Computed values

crystal; space group; method; maximum local moment m_max [μ_B]; saturation magnetization [T]; energy of the lowest non-ferromagnetic order relative to the ferromagnetic state [meV per magnetic atom]
LiGdO2; R-3m; DFT (r2SCAN); 6.82; 0.00; -4